Task: estimate the DFT-r2SCAN result for the (210) surface of AlF3 in Pm-3m (ending in half a plane of AlF2 over F, from the bulk band edges).
Answer: electron affinity 3.33 eV

Task: estimate the DFT-HSE06 result for a (100)-oriented surface of orthorhombic Sr3AlAs3 in Cmce (top layer 2 Sr, then 2 As, from the bulk band edges).
Answer: electron affinity 2.16 eV

Task: estimate the r2SCAN+rVV10 result for a (001)-oriented surface of monoclinic C9H10AgNO2 in P21 (top layer H, then H (out of CH), C (out of CH), H, C, C and CH, from the bulk band edges).
Answer: electron affinity 1.53 eV

Q: What does DFT-r2SCAN give for a (0001)-oriented surface of trigonal Sr2H3I in P-3m1 (top layer half a layer of I, then Sr, from the bulk band edges)?
A: The electron affinity is 2.33 eV.

Task: estimate the DFT-HSE06 result for a (311)-oriented surface of cubic GaMo4Te4Se4 in F-43m (top layer TeSe, then Ga, from the bulk band edges).
Answer: electron affinity 4.66 eV

Q: What does r2SCAN+rVV10 give for a (101)-oriented surface of tetragonal RbNaS in P4/nmm (top layer Rb, then Na, from the bulk band edges)?
A: The electron affinity is 0.17 eV.

Q: What does DFT-HSE06 give for a (100)-oriented surface of monoclinic SmEr3S6 in P21/m (top layer S, then Er, from the bulk band edges) (remark: 4f levels left out)?
A: The electron affinity is 3.83 eV.

Q: What does DFT-HSE06 give for a (11-20)-oriented surface of γ-In2Se3 (top layer Se, then Se and In6Se6, from the bulk band edges)?
A: The electron affinity is 4.45 eV.
When In2Se3 (α) is measured, the electron affinity is 3.6 eV (nanostructure, 57 nm thick nanosheet).